Q: What does the study of adsorption in HSE06+D4 (starting from r2SCAN's structures) give for the (01-12) surface of delafossite CuGaO2 (R-3m)?
A: The CO adsorption energy (HSE06+D4) is -0.36 eV.

Q: What does the study of adsorption in HSE06+D4 (starting from r2SCAN's structures) give for the ZrOSe(001) surface (P4/nmm, tetragonal)?
A: The CO adsorption energy (HSE06+D4) is -0.61 eV.

Q: What does the study of adsorption in HSE06+D4 (starting from r2SCAN+rVV10's structures) give for the NaHoCl4(11-1) surface (P-1, triclinic)?
A: The CO adsorption energy (HSE06+D4) is -0.45 eV.

Q: What does the study of adsorption in HSE06+D4 (starting from r2SCAN's structures) give for the (001) surface plane of ThOSe (thorium oxyselenide) (P4/nmm, tetragonal)?
A: The CO adsorption energy (HSE06+D4) is -0.68 eV.

Task: estimate the the study of adsorption in HSE06+D4 (starting from r2SCAN+rVV10's structures) result for the (102) surface plane of LaCuOSe (lanthanum copper oxyselenide) (P4/nmm, tetragonal).
Answer: CO adsorption energy (HSE06+D4) -0.58 eV

Q: What does the study of adsorption in HSE06+D4 (starting from r2SCAN's structures) give for the delafossite CuRhO2(01-12) surface (R-3m, rhombohedral)?
A: The CO adsorption energy (HSE06+D4) is -1.89 eV.

Task: estimate the the study of adsorption in HSE06+D4 (starting from r2SCAN's structures) result for the (01-12) surface of SmCuO2 (R-3m).
Answer: CO adsorption energy (HSE06+D4) -0.40 eV

Q: What does the study of adsorption in HSE06+D4 (starting from r2SCAN's structures) give for the (100) surface plane of LaSBr (lanthanum sulfide bromide) (P21/c, monoclinic)?
A: The CO adsorption energy (HSE06+D4) is -0.48 eV.